Calculated properties

(0001) face of wurtzite-structure ZnO after hydroxylation, carrying 5.6 OH bridges per nm², Cl atom (bonded to O and Zn of the surface; accepting an H bond from O) of reacted Cl2 (split into Cl (on Zn) and Cl (on O and Zn)), adsorbed at a surface density of 0.92 × 10¹⁴ per cm²
functional: r2SCAN+rVV10
remark: the slab has an unscreened polarization field; other products may be lower
distance from adsorbate Cl to the bonded surface O atom: 1.69 Å
distance from adsorbate Cl to the bonded surface Zn atom: 2.53 Å
accepted H-bond length (H···acceptor, O donor): 2.52 Å
perpendicular height above the outermost heavy atom of the adsorbate-free substrate: 0.9 Å